DFT results

We ran PET-OMAD-S+D3(BJ) (machine-learned potential) on In4As2PSb in I-4 and found that its heat of formation is -0.08 eV/atom.
When CuGe2As3 in Cc is calculated with BEEF-vdW (remark: doubtful: it includes the strain energy of another functional's geometry), the heat of formation is -0.01 eV/atom.
We ran DFT-r2SCAN on GaAl4N5 in Imm2 and found that its heat of formation is -1.42 eV/atom.
We ran DFT (LDA) on Pt6GaGe in I-42m (remark: doubtful: it includes the strain energy of another functional's geometry) and found that its heat of formation is -0.41 eV/atom.
We ran rev-vdW-DF2 on BaGa2O4 in C2 (remark: doubtful: it includes the strain energy of another functional's geometry) and found that its heat of formation is -2.38 eV/atom.
When Ag2CdSiSe3Te in Cm is calculated with TPSS (remark: doubtful: it includes the strain energy of another functional's geometry), the heat of formation is -0.25 eV/atom.
When TaWNb2C4 in P3m1 is calculated with DFT-r2SCAN, the heat of formation is -0.25 eV/atom.
When Cu2InAuSn2 in P-4m2 is calculated with SevenNet-l3i5 (machine-learned potential), the heat of formation is -0.01 eV/atom.
We ran r²SCAN+D3(BJ) on Ti3VC2Si2 in Pm and found that its heat of formation is -0.78 eV/atom.
When Co5AlIn2 in I4/mmm is calculated with MACE-MPA-0 (machine-learned potential), the heat of formation is 0.07 eV/atom.
We ran DFT-PBEsol on BaTa2F6 in P-31m and found that its heat of formation is -2.66 eV/atom.
We ran rVV10 on BiSbS2Te in Cm and found that its heat of formation is -0.35 eV/atom.
We ran PET-OMAD-S (machine-learned potential) on Al5P2As3 in I-4m2 and found that its heat of formation is -0.48 eV/atom.
When Sn3PbCl4I4 in P1 is calculated with r²SCAN+rVV10, the heat of formation is -1.04 eV/atom.
When LaIn2NC2 in P-3m1 is calculated with DFT-HSE06, the heat of formation is 0.85 eV/atom.
When Mg3Cd2ZnTe6 in P3m1 is calculated with r²SCAN+D3(BJ)-ATM, the heat of formation is -0.77 eV/atom.